Q: What does r2SCAN give for MoFe2Pt3 (P4/mmm)?
A: The V/N is 14.3 Å³ per atom.

Q: What does PBEsol give for the Ni2Co2Fe (110) surface (#107) (3.5 Å thick film)?
A: The vacuum work function is 4.83 eV.

Q: What does r2SCAN+D3(BJ)-ATM give for a neutral Hf-on-Cu antisite in Hf5CuSb3 (P63/mcm) (36-atom cell, from the pure elements) (remark: doubtful: it includes the strain energy of another functional's geometry)?
A: The defect formation energy is 2.86 eV.

Task: estimate the r2SCAN+rVV10 result for CaBaAsP (#156) (remark: doubtful: it includes the strain energy of another functional's geometry).
Answer: energy of mixing ΔE_mix (reference states: BaCaAs2 and BaCaP2, both in space group P-6m2) 8.702 meV per atom

Q: What does r2SCAN+D3(BJ)-ATM give for the HgCuAgSiS4 (100) surface (#82) (5.5 Å thick film)?
A: The ionization potential is 6.01 eV.

Task: estimate the HSE06 result for AlGa3Ca (#107).
Answer: DOS within ~0.4 eV of EF 0.184 states/eV per atom

Q: What does r2SCAN give for Cu2La2O5 (#84)?
A: The lattice parameter along the a axis is 6.632 angstrom and the c is 5.556 angstrom.

Task: estimate the PBEsol result for a neutral Hf vacancy (V(Hf)) (12-fold site) in Hf5Se4 (#87) (supercell size: 27 atoms).
Answer: DOS within ~0.4 eV of EF 0.513 states/eV per atom

Q: What does PBEsol give for a neutral Rh vacancy (V(Rh)) (8-fold site) in Al6CoRh3Ru2 (#139) (supercell size: 24 atoms)?
A: The DOS within ~0.4 eV of EF is 0.346 states/eV per atom.

Task: estimate the BEEF-vdW result for Zr2Nb2BiSb (Cmcm).
Answer: DOS within ~0.4 eV of EF 0.574 states/eV per atom

Task: estimate the PBEsol result for the Al2Ru5Ta2Ti (110) surface (#123) (8.7 Å thick film).
Answer: vacuum work function 4.75 eV

Task: estimate the PBEsol result for the PdNbSi (010) surface (#62) (5.6 Å thick film).
Answer: DOS within ~0.2 eV of EF 0.781 states/eV per atom

Q: What does r2SCAN give for a Rb atom occupying a Sr lattice site (Rb(Sr)) in double perovskite NbCoSr2O6 (#225) (1/8 substitution)?
A: The maximum local spin moment is 3.127 μ_B.

Task: estimate the PET-OMat-S (machine-learned potential) result for the (010) surface of Fe3Pt2Ni (C2/m) (7.9 Å film).
Answer: surface energy γ 2.13 J m⁻²

Q: What does EV93 give for Ni2Co7Y3 (#12)?
A: The DOS within ~0.4 eV of EF is 1.118 states/eV per atom, the electron spin polarization in an energy window around EF is -62.33 % and the maximum local spin moment is 1.454 μ_B.

Q: What does PET-OMat-S (machine-learned potential) give for the InNiY (10-10) surface (#189) (19.1 Å thick film)?
A: The surface energy γ is 1.22 J m⁻².